Calculations on Pca2_1 HfO2:(Al,Sc) with 6.25% Al and 6.25% Sc on the cation sublattice and 3.12% charge-compensating V_O on the O sublattice (fully relaxed, single Hf28Al2Sc2O62 SQS) with r2SCAN+rVV10 yield a Bader charge of Al (average) of 2.59 e, a Bader charge of Hf (average) of 2.73 e, a Bader charge of Sc (average) of 2.13 e and a Bader charge of O (average) of -1.38 e.
With transition-state theory on rev-vdW-DF2//r2SCAN+rVV10, we obtain for the reaction Mo(CO)6 → Mo(CO)5* + CO* at a full inhibitor layer of isopropanol (bound by iPrOH → C3H7O* + ½ H2; 3.9 per nm²), less one molecule per cell, on clean Mo(110) (surface cell area 1.54 nm², p = 10 Pa) (remark: not checked against measurements; from a constrained structure, not a true saddle; the inhibitors move aside, over an unknown barrier; with estimated vibrations) a log10(net TOF / s⁻¹) at 150 °C, without competing reactions of 4.2, a log10(net TOF / s⁻¹) at 250 °C, without competing reactions of 4.2 and a log10(net TOF / s⁻¹) at 350 °C, without competing reactions of 4.1.
With PBEsol on r2SCAN geometries, we obtain for the point defect W_Ir in iridium dioxide (P42/mnm) (Δμi ≤ 0 and vacancy E_f ≥ 0 as the only bounds on the rich limits, no limits from other compounds) (remark: not checked against measurements) a defect formation energy of dissolved W, Ir-rich chemical potentials, bulk W reference of -3.14 eV and a defect formation energy of dissolved W, O-rich chemical potentials, bulk W reference of -5.79 eV.
Calculations on vacancy-mediated Ru diffusion in iridium (Fm-3m) (replacing iridium, with an iridium-site vacancy as its partner) with RPBE on r2SCAN geometries yield a Ru magnetic moment at the saddle point of 0.72 μB.
With r2SCAN+rVV10, we obtain for magnesium-doped HfO2 in the polar Pca2_1 phase, Mg on 3.12% of cation sites with compensating V_O on 1.56% of O sites (biaxially strained (-3%) (111) film, single Hf31MgO63 SQS, coherent polarization reversal, O-crossing path through Pbcm (cation planes traversed)) (remark: this method missed its lab check; real films switch at far lower fields) a homogeneous-switching coercive field from the path's steepest slope, forward of 15.5 MV/cm and an Ec (intrinsic, max. path slope, backward) of 16.5 MV/cm.
Calculations on the gas-phase reaction SnF4(PMe3) → SnF4 + PMe3 with ωB97M-V//PBE0-D3(BJ) (remark: not checked against measurements) yield a ΔH_diss(298 K) of the bond of 129.9 kJ mol⁻¹, a ΔG (298 K, 1 bar) of 85 kJ mol⁻¹, a ΔG (500 K, 1 bar) of 52 kJ mol⁻¹ and a ΔG (700 K, 1 bar) of 18 kJ mol⁻¹.
Calculations on a slab model of the orthorhombic Pca21 ZrO2 (001) surface (free-standing, 6 cation layers) (polar axis along c, uptake of 1 NH3 per face per 27 Å² cell, face polarity as cut) with HSE06 on r2SCAN+rVV10 geometries (remark: not checked against measurements; the film left that phase as it relaxed, and what it became depends on the search) yield a surface excess energy per unit area relative to the parent crystal and gaseous NH3 at 0 K, averaged over both sides of 0.762 J m-2 and an excess energy over the bulk monoclinic (P21/c) polymorph and free NH3 molecules at 0 K of 274.2 meV per cation.
With transition-state theory with Eckart tunneling on r2SCAN-D4//ωB97X-D3(BJ), we obtain for gas-phase ligand exchange between BCl3 and Al(CH3)3 to form BCl2CH3 and Al(CH3)2Cl (remark: not checked against measurements; overstated, as the saddle lies below the reactants) a log10 of the bimolecular rate constant in cm³/(molecule·s) at 100 °C (high-pressure limit) of -14.8, a log10 of the bimolecular rate constant in cm³/(molecule·s) at 200 °C (high-pressure limit) of -14.7, a log10 of the bimolecular rate constant in cm³/(molecule·s) at 300 °C (high-pressure limit) of -14.6 and a log10 of the bimolecular rate constant in cm³/(molecule·s) at 400 °C (high-pressure limit) of -14.5.